Calculated properties

| crystal | symmetry | case | theory | remark | result | expt. |
|---|---|---|---|---|---|---|
| tetragonal Na$_2$MnN (sodium manganese nitride) | No. 129 | - | r²SCAN | - | net magnetic moment 0.00 μB/atom | - |
| Nd2AlO3N | I4mm | - | HSE06 | 4f levels left out | calculated least direct gap 2.09 eV | - |
| rhombohedral thallium chlorate (TlClO$_3$) | No. 160 | - | HSE06 | - | formation energy -0.23 eV/atom | TlClO3 (phase not stated): formation enthalpy = -134 kJ/mol (298 K) |
| Mn3Co6Ga2Ge6 | R-3m | - | r²SCAN | - | volume 13.8 Å³/atom | - |
| cubic ordered Ba$_{0.25}$Sr$_{0.75}$O | No. 221 | - | r²SCAN | - | density 5.26 g/cm³; energy above competing phases 43 meV/atom; cohesive energy 5.23 eV/atom | - |
| trigonal Sc$_2$O$_2$Se | No. 164 | - | r²SCAN | - | formation energy -3.22 eV/atom | - |
| hexagonal LiSrAs (lithium strontium arsenide) | No. 194 | ISPIN = 1 | r²SCAN | - | bulk modulus 43 GPa | - |
| rhombohedral CsTlO$_2$ (cesium thallium oxide) | No. 166 | - | PBEsol, fully quasi-harmonic | - | mean linear thermal expansion at 300 K in the full quasi-harmonic approximation by PBEsol 20.7 10⁻⁶/K | - |